Computed values

| compound | symmetry | method | result |
|---|---|---|---|
| tetragonal DyCr2Ge2 | I4/mmm, tetragonal | r2SCAN | mean atoms-in-molecules (AIM) basin volume for Dy 17.1 Å^3; mean atoms-in-molecules (AIM) basin volume for Cr 13.9 Å^3; mean atoms-in-molecules (AIM) basin volume for Ge 22.4 Å^3 |
| orthorhombic V4Si2C | Pbam, orthorhombic | r2SCAN | mean atoms-in-molecules (AIM) basin volume for V 10.1 Å^3; mean atoms-in-molecules (AIM) basin volume for Si 17.2 Å^3; mean atoms-in-molecules (AIM) basin volume for C 10.7 Å^3 |
| Cs5Re2N6 | C2/c | r²SCAN+rVV10 | mean atoms-in-molecules (AIM) basin volume for Cs 35.3 Å^3; mean atoms-in-molecules (AIM) basin volume for Re 14.6 Å^3; mean atoms-in-molecules (AIM) basin volume for N 19.5 Å^3 |
| Co2Al2Si | P-3m1 | r2SCAN | mean atoms-in-molecules (AIM) basin volume for Co 18.4 Å^3; mean atoms-in-molecules (AIM) basin volume for Al 6.5 Å^3; mean atoms-in-molecules (AIM) basin volume for Si 13.5 Å^3 |
| La3SeS2 | P-3m1 | r²SCAN+rVV10 | mean atoms-in-molecules (AIM) basin volume for La 22.9 Å^3; mean atoms-in-molecules (AIM) basin volume for Se 32.2 Å^3; mean atoms-in-molecules (AIM) basin volume for S 28.1 Å^3 |
| monoclinic RbY(NH2)4 | C2/c, monoclinic | r2SCAN | mean atoms-in-molecules (AIM) basin volume for Rb 28.1 Å^3; mean atoms-in-molecules (AIM) basin volume for Y 13.5 Å^3; mean atoms-in-molecules (AIM) basin volume for N 19.5 Å^3; mean atoms-in-molecules (AIM) basin volume for H 5.4 Å^3 |
| LiAgS | Fddd | r2SCAN | mean atoms-in-molecules (AIM) basin volume for Li 3.7 Å^3; mean atoms-in-molecules (AIM) basin volume for Ag 23.0 Å^3; mean atoms-in-molecules (AIM) basin volume for S 29.8 Å^3 |
| CsTl2CeCl6 | P21/c | r²SCAN+U | mean atoms-in-molecules (AIM) basin volume for Cs 39.9 Å^3; mean atoms-in-molecules (AIM) basin volume for Tl 34.1 Å^3; mean atoms-in-molecules (AIM) basin volume for Ce 20.1 Å^3; mean atoms-in-molecules (AIM) basin volume for Cl 36.0 Å^3 |